Simulation summary

## S6SnTiZr (space group Cm, monoclinic), under biaxial strain of +1.6% in the (001) plane
DFT (LDA) results
theoretical smallest direct gap: 0.650 eV

## CdSe3TeZn3 (space group P3m1, trigonal), +1.5% [11-20] uniaxial strain
DFT-HSE06 results
theoretical smallest direct gap: 0.685 eV
strain energy: 1.082 meV per atom
uniaxial normal stress (compression negative): 0.882 GPa

## AgF2K (space group P63/mmc, hexagonal), under biaxial strain of -3% in the (11-20) plane
DFT-r2SCAN results
theoretical smallest direct gap: 2.518 eV

## Cd3PbSe3Te (space group Pmm2, orthorhombic), under biaxial strain of +3% in the (010) plane
B3LYP results
theoretical smallest direct gap: 2.638 eV